{"compound": "gaseous ZnMe2(NCMe)", "system": "name: (acetonitrile)dimethylzinc", "method": "CCSD(T)//ωB97X-D3(BJ)", "remark": "not checked against measurements; the ion is at best metastable", "VDE (anion) [eV]": 1.20}
{"compound": "gaseous CoCp(N2)", "system": "name: (cyclopentadienyl)(dinitrogen)cobalt", "method": "CCSD(T)//ωB97X-D3(BJ)", "remark": "not checked against measurements; not a one-electron transition, so may not be a spectrum's first strong band", "VDE (anion) [eV]": 0.89}
{"compound": "gaseous SiF3(iPr-amd)", "system": "name: (N,N'-diisopropylacetamidinato)trifluorosilane", "method": "ωB97M-V//ωB97X-D3(BJ)", "remark": "not checked against measurements; the ion is at best metastable", "VDE (anion) [eV]": 1.33}
{"compound": "gaseous BCl2(NHtBu)", "system": "name: (tert-butylamino)dichloroborane", "method": "CCSD(T)//ωB97X-D3(BJ)", "remark": "not checked against measurements; the ion is at best metastable", "VDE (anion) [eV]": 1.08}